DFT results

formula; system; method; remark; length of the new Si-Br bond in the product [Å]; length of the new Si-H bond in the product [Å]
Si(100) 2×1 with both atoms of every dimer bearing one Br; etch step (*Si)2(*SiBr)SiBr + HBr(g) → (*Si)(*SiBr)SiBr2 + *SiH (HBr breaking the Si-Si back bond), 1.18 nm² slab cell; r2SCAN+rVV10; "other bonds change too; the product probably lies well above its usual form"; 2.24; 1.52